Computed values

amorphous form of InGaZnO4, O atom (bonded to 3 In and 1 Ga; to 2 In and 1 Ga without the defect; 3.15 Å from the defect) at interstitial H (charge -1; as H on metal; nearest metals Zn at 1.8 Å, In at 1.8 Å, In at 2.6 Å, In at 3.2 Å and Ga at 3.3 Å)
functional: r2SCAN
remark: such values missed their lab check; a learned potential made the glass; usually not the lowest form at this charge; includes a lasting rearrangement of the glass
¹⁷O quadrupolar coupling constant C_Q: 2.63 MHz
EFG asymmetry parameter η: 0.60